Computed values

We ran r²SCAN + T-matrix and Boltzmann transport on Sb on C's site in 4H-SiC (P63mc) (4H polytype, hexagonal (h) C site, neutral, 1 unpaired electron, 1e20 defects/cm³) (remark: this method missed its lab check; leaves out scattering by the defect's spin or reorientation) and found that its mean inverse phonon lifetime at 2 THz from the defect mass difference alone is 1.4 ns⁻¹, its mean inverse phonon lifetime at 3 THz from the defect mass difference alone is 12 ns⁻¹, its mean inverse phonon lifetime at 4 THz from the defect mass difference alone is 88 ns⁻¹, its mean inverse phonon lifetime at 6 THz from the defect mass difference alone is 300 ns⁻¹, its mean inverse phonon lifetime at 8 THz from the defect mass difference alone is 78 ns⁻¹ and its mean inverse phonon lifetime at 12 THz from the defect mass difference alone is 76 ns⁻¹.
We ran r²SCAN with a full core hole on an O atom (of a hydroxyl; neighbours Zn at 2.01 Å (which has 4 O), Zn at 2.08 Å (5 O), In at 2.36 Å (6 O); H at 0.970 Å; 0.97 Å from the defect) at interstitial H (charge +1; as a hydroxyl; nearest metals Zn at 2.4 Å, Zn at 2.6 Å, Zn at 2.9 Å, In at 2.9 Å and In at 3.4 Å) in In-Ga-Zn oxide (amorphous, 1:1:2 metal atomic ratio) (convolved with a 1 eV broadening function, energies calibrated on the observed peak of ZnO) (remark: such values missed their lab check; a learned potential made the glass) and found that its X-ray absorption onset E_onset at the O K edge (0.25 Mb criterion) is 533.17 eV, its O K-edge XAS centroid (528–548 eV) is 539.29 eV, its O K-edge NEXAFS peak position (1st of 3) is 535.6 eV, its O K-edge NEXAFS peak energy (2nd peak out of 3) is 542.8 eV and its hν at O K-edge XAS peak 3 of 3 is 546.1 eV.
We ran transition-state theory on r²SCAN+rVV10 on the reaction CoCp(CO)2 → Co(C5H5)(CO)* + CO (CoCp(CO)2 = dicarbonyl(cyclopentadienyl)cobalt) on OH-terminated amorphous SiO2 (4.1 OH nm⁻²) (1.45 nm² periodic slab, gas held at 10 Pa) (remark: this method missed its lab check on sticking probabilities; one patch of a glass that a learned potential made; the slab has a lower form; with estimated vibrations) and found that its log10 of the prefactor of the reaction from the adsorbed state in s⁻¹ at 250 °C is 13.4 and its log10 of the first-order rate constant for reaction of the adsorbed species, in s⁻¹, at 250 °C is -7.6.
We ran CCSD(T)//ωB97X-D3(BJ) on the gas-phase dissociative electron attachment e⁻ + POCl → PCl⁻ + O (remark: not checked against measurements) and found that its thermochemical threshold at 0 K is 5.35 eV.
We ran PBE0-D3(BJ)//ωB97X-D3(BJ) on the gas-phase dissociation HfMeF3 → HfMeF2 + F (remark: not checked against measurements) and found that its bond dissociation energy (BDE) at 0 K is 6.95 eV.
We ran transition-state theory on r²SCAN+rVV10 on the reaction [C4H9S]* + RuCpEt(CO)2 → Et* + [C4H9S]Ru(C5H5)(CO)2 (RuCpEt(CO)2 = dicarbonyl(cyclopentadienyl)(ethyl)ruthenium) at a full inhibitor layer of butanethiol (bound by BuSH → C4H9S* + ½ H2; 5.7 per nm²) on clean (0001) facet of Ru (1.57 nm² periodic slab, gas held at 10 Pa) (remark: not checked against measurements; from a constrained structure, not a true saddle; with estimated vibrations) and found that its log10 of the prefactor of the reaction from the adsorbed state in s⁻¹ at 250 °C is 11.1 and its log10 of the first-order rate constant for reaction of the adsorbed species, in s⁻¹, at 250 °C is -42.9.
We ran PBE0-D3(BJ) on gaseous MoI4 and found that its Mo-L bond length (L bound through I) is 2.566 Å, its intrinsic atomic orbital partial charge on the central molybdenum is 0.68 e and its central-atom Mo charge from Bader charge analysis is 1.24 e.
We ran r²SCAN ΔSCF on r²SCAN+rVV10 geometries on an N atom (in H7HfIN3Si; bonded to 2 H and Hf; accepting an H bond from N; one of 2 alike) of the adsorbed product of the step Hf-N-H* + SiH2I2 → Hf-N-SiH2I* + HI (earlier: HfCl4 binds at N-H and loses Cl as HCl, then NH3 replaces the grafted group's Cl with NH2, releasing HCl (three times)) on NH2- and NH-covered beta-phase Si3N4(0001) (6.0 and 6.0 per nm², respectively) (surface coverage 0.67 nm⁻²) (remark: its lab check passed, but had no case like this; the product may have lower forms) and found that its N 1s binding energy (referenced to the vacuum level of the adsorbate-free surface, calibrated to one measured line) is 400.78 eV, its ΔBE(N 1s) vs. the substrate peak is 0.36 eV, its initial-state component of the N 1s binding energy shift with respect to the substrate line is -0.30 eV and its screening component of the substrate-referenced nitrogen 1s binding-energy shift is 0.66 eV.
We ran RPBE//r²SCAN+rVV10 on the reaction Hf(py)* + pyridine(g) → Hf(py)2* (py = pyridine) at a top Hf atom (originally bonded to 5 F and 1 O) on amorphous HfO2 (6.7 F nm⁻²) (periodic surface cell, 1.19 nm² in area) (remark: not checked against measurements; a state may be metastable; one patch of a glass that a learned potential made; the surface is metastable, as it has a lower form) and found that its reaction energy of the ligand uptake step is -0.54 eV.
When Au in an interstitial position in cubic Y2O3 (#206) is calculated with G0W0 from r²SCAN + r²SCAN relaxation energies (remark: a lower state may be missing; spin-orbit coupling matters here, and is left out; less sure for a partly filled d or f shell; the carriers may be the host's own; an unsure finite-size correction; the host's gap may be too narrow; not converged with the cell's size; not checked against measurements), the (3+/+) level relative to the valence band maximum is 1.12 eV.
When the gas-phase dissociation IrO2Cl⁺ → IrO2 + Cl⁺ is calculated with ωB97M-V//ωB97X-D3(BJ) (remark: not checked against measurements), the ΔE_diss(0 K) is 5.80 eV.
When the gas-phase dissociative ionization e⁻ + Ga(C5Me5)Me → GaMe⁺ + C5Me5 + 2 e⁻ is calculated with ωB97M-V//ωB97X-D3(BJ) (remark: not checked against measurements), the thermochemical threshold at 0 K is 8.83 eV.